crystal & symmetry & theory & modulus of rigidity (G) [GPa] & tensile modulus [GPa] \\
\hline
CaF₁₈NOP₃ & P1, no. 1 & r2SCAN+rVV10 & 6 & 15 \\
Al₂Fe₂SiTe₂ & P3̄m1, no. 164 & r2SCAN meta-GGA & 19 & 49 \\
B₂CoFe₅ & Pmmn, no. 59 & r2SCAN meta-GGA & 126 & 314 \\
LaN₂Ti & Pnma, no. 62 & DFT (PBEsol) & 101 & 254 \\
AlB₂InO₆ & R3̄, no. 148 & r2SCAN meta-GGA & 107 & 271 \\
O₁₃Si₂W₃ & P31m, no. 157 & r2SCAN+U & 61 & 144 \\
AlBO3 & C2/c & r2SCAN meta-GGA & 152 & 375 \\
GeNiO₃ & Pnma, no. 62 & r2SCAN+U & 74 & 190 \\
SnTbZn & P6₃/mmc, no. 194 & r2SCAN meta-GGA & 50 & 122 \\
AlCl₃ & I4₁32, no. 214 & r2SCAN meta-GGA & 10 & 25 \\
AcO₆Sc₂Tm & Pmc2₁, no. 26 & r2SCAN meta-GGA & 84 & 216 \\
O₅TiW & C2/m, no. 12 & r2SCAN meta-GGA & 59 & 157 \\